First-principles data

SOGGA predicts that Al3Co2W3 in P-62m, no. 189 (+2.4% equibiaxial strain in (11-20)) has an electronic density of states near the Fermi level (within about 0.2 eV) of 0.725 states/eV per atom, an elastic strain energy of 15.49 meV atom⁻¹ and a mean biaxial stress (tension positive) of 7.422 GPa.
PBEsol predicts that Pd5NbSi in P4/mmm, no. 123 has an electronic density of states near the Fermi level (within about 0.2 eV) of 0.828 states/eV per atom, a G_H of 63.80 GPa, an isotropic Young's modulus in the Voigt–Reuss–Hill (VRH) scheme of 173.5 GPa, an elastic stiffness coefficient c11 of 269.7 GPa, an elastic stiffness coefficient c12 of 191.6 GPa and an elastic stiffness coefficient c13 of 158.7 GPa.
PBEsol gives VInCd2As4 in I-4, no. 82 (+1.5% equibiaxial strain in (001)) an electronic density of states near the Fermi level (within about 0.2 eV) of 0.189 states/eV per atom, an elastic strain energy of 1.887 meV atom⁻¹ and a mean biaxial stress (tension positive) of 0.794 GPa.
mBEEF predicts that Ir3Ca2As4 in P4mm, no. 99 (fixed Ca2Co3As4 cell) has an electronic density of states near the Fermi level (within about 0.2 eV) of 0.338 states/eV per atom.
SCAN gives TaZrTiSe6 in P3m1, no. 156 (+3% equibiaxial strain in (0001)) an electronic density of states near the Fermi level (within about 0.2 eV) of 0.423 states/eV per atom.
r2SCAN gives MoCrW2 in P4/mmm, no. 123 an electronic density of states near the Fermi level (within about 0.2 eV) of 0.480 states/eV per atom and an average v_F of 5.470 10⁵ m/s.
PBEsol gives CuNi3 in Pmm2, no. 25 an electronic density of states near the Fermi level (within about 0.2 eV) of 1.445 states/eV per atom, an average v_F of 1.892 10⁵ m/s, a degree of spin polarisation around E_F of -71.04 %, a largest single-site spin moment (m_max) of 0.507 Bohr magnetons, a magnetocrystalline anisotropy energy (MAE, easy axis positive) of -0.030 meV atom⁻¹ and a magnetocrystalline anisotropy energy per unit volume (positive values favor an easy axis) of -0.454 MJ/m³.
MS-B86bl gives Ag2Co5Cu in Cmmm an electronic density of states near the Fermi level (within about 0.2 eV) of 0.579 states/eV per atom, a degree of spin polarisation around E_F of -53.28 % and a largest single-site spin moment (m_max) of 1.870 Bohr magnetons.
LDA predicts that Ag3POSe3 in Cm, no. 8 has an electronic density of states near the Fermi level (within about 0.2 eV) of 0.022 states/eV per atom.
WC predicts that SnNiCo in F-43m, no. 216 (remark: not the ground state) has an electronic density of states near the Fermi level (within about 0.2 eV) of 1.875 states/eV per atom, an average v_F of 1.717 10⁵ m/s, a degree of spin polarisation around E_F of -71.07 % and a largest single-site spin moment (m_max) of 1.322 Bohr magnetons.
SOGGA gives Ru7Fe in Fm-3m, no. 225 an electronic density of states near the Fermi level (within about 0.2 eV) of 1.088 states/eV per atom, a degree of spin polarisation around E_F of -13.05 % and a largest single-site spin moment (m_max) of 1.548 Bohr magnetons.
r²SCAN+rVV10 predicts that V4N in Pm-3m, no. 221 (+0.5% equibiaxial strain in (110)) has an electronic density of states near the Fermi level (within about 0.2 eV) of 1.110 states/eV per atom, an elastic strain energy of -0.571 meV atom⁻¹ and a mean biaxial stress (tension positive) of -1.450 GPa.
LDA predicts that SnFe6Si in P4/mmm, no. 123 (spin polarisation off) has an electronic density of states near the Fermi level (within about 0.2 eV) of 1.970 states/eV per atom.
SOGGA11 gives La4CoBiSb in Amm2 (+3% uniaxial strain along [100], other dimensions held) an electronic density of states near the Fermi level (within about 0.2 eV) of 0.705 states/eV per atom.
TM gives cobalt monoboride (CoB) in Pnma, no. 62 an electronic density of states near the Fermi level (within about 0.2 eV) of 0.216 states/eV per atom.
r2SCAN gives AgAuTi2 in Pmma, no. 51 (fixed Zr2AuAg cell) an electronic density of states near the Fermi level (within about 0.2 eV) of 0.684 states/eV per atom.
r2SCAN predicts that Fe3Mn5 in Cmmm, no. 65 has an electronic density of states near the Fermi level (within about 0.2 eV) of 0.706 states/eV per atom, a degree of spin polarisation around E_F of -56.25 % and a largest single-site spin moment (m_max) of 3.769 Bohr magnetons.
Experimentally, unstrained MnTe (NiAs type, P63/mmc) has an ordered moment of 5 μB (for Mn). PBEsol predicts that manganese(II) telluride (MnTe) in F-43m, no. 216 (-1.5% equibiaxial strain in (111)) has an electronic density of states near the Fermi level (within about 0.2 eV) of 0.637 states/eV per atom, an average v_F of 2.145 10⁵ m/s, a degree of spin polarisation around E_F of -54.94 %, a largest single-site spin moment (m_max) of 4.235 Bohr magnetons, a magnetocrystalline anisotropy energy per unit volume (positive values favor an easy axis) of 0.323 MJ/m³ and a μ_orb of the most magnetic element of 0.033 Bohr magnetons.
r2SCAN predicts that Mo2Hf5 in I4/mmm, no. 139 has an electronic density of states near the Fermi level (within about 0.2 eV) of 1.113 states/eV per atom.
PBEsol gives AlFeCo in I4mm, no. 107 an electronic density of states near the Fermi level (within about 0.2 eV) of 0.657 states/eV per atom, an average v_F of 3.134 10⁵ m/s, a degree of spin polarisation around E_F of -32.30 % and a largest single-site spin moment (m_max) of 2.049 Bohr magnetons.
r2SCAN predicts that Ti3CrAl2C2 in P3m1 (remark: doubtful: the average over energy may be far from the value at the Fermi level itself, and can even change the other way) has an electronic density of states near the Fermi level (within about 0.2 eV) of 0.423 states/eV per atom.
HSE06 gives AgPd2Cr in P4/mmm, no. 123 (P = 8 GPa) an electronic density of states near the Fermi level (within about 0.2 eV) of 0.422 states/eV per atom, a degree of spin polarisation around E_F of 51.95 % and a largest single-site spin moment (m_max) of 3.741 Bohr magnetons.
MS-PBEl gives Zr2GeC MAX phase in P63/mmc an electronic density of states near the Fermi level (within about 0.2 eV) of 0.354 states/eV per atom.
vdW-DF2 predicts that VLiCs2I6 in P-3m1, no. 164 (under uniaxial strain of +3% in the [0001] direction, other dimensions fixed) has an electronic density of states near the Fermi level (within about 0.2 eV) of 0.730 states/eV per atom, a degree of spin polarisation around E_F of 99.28 %, a largest single-site spin moment (m_max) of 2.192 Bohr magnetons, an elastic strain energy of 3.027 meV atom⁻¹ and a uniaxial tensile stress (negative in compression) of 0.719 GPa.
SCAN gives In5Hf3 in Pmmm, no. 47 an electronic density of states near the Fermi level (within about 0.2 eV) of 0.438 states/eV per atom.
OFR2 gives IrMo3Ta4 in Pmmm, no. 47 (+1.6% equibiaxial strain in (001)) an electronic density of states near the Fermi level (within about 0.2 eV) of 0.565 states/eV per atom, an elastic strain energy of 9.229 meV atom⁻¹ and a mean biaxial stress (tension positive) of 5.641 GPa.
PBEsol gives W2Si3Ge in Amm2, no. 38 (under uniaxial strain of +2.4% in the [100] direction, other dimensions fixed) an electronic density of states near the Fermi level (within about 0.2 eV) of 0.116 states/eV per atom, an elastic strain energy of 10.98 meV atom⁻¹ and a uniaxial tensile stress (negative in compression) of 10.35 GPa.
LDA gives Pd4Mo in I4/m, no. 87 an electronic density of states near the Fermi level (within about 0.2 eV) of 0.834 states/eV per atom.
v2-sregTM gives strontium zinc oxide (SrZnO2) in P4/mmm, no. 123 an electronic density of states near the Fermi level (within about 0.2 eV) of 0.087 states/eV per atom.
r2SCAN gives Al2CoNi2MnTi2 in P-4m2, no. 115 an electronic density of states near the Fermi level (within about 0.2 eV) of 0.577 states/eV per atom.
v2-sregTM gives BiTaK2Se6 in R3, no. 146 (remark: doubtful: the cells may differ in a second way, such as a distortion that only some of them made, so their differences needn't come from the stated change) an electronic density of states near the Fermi level (within about 0.2 eV) of 0.583 states/eV per atom.
AM05 gives AgRh6Cr in P4/mmm, no. 123 an electronic density of states near the Fermi level (within about 0.2 eV) of 1.065 states/eV per atom, a degree of spin polarisation around E_F of 11.67 % and a largest single-site spin moment (m_max) of 0.733 Bohr magnetons.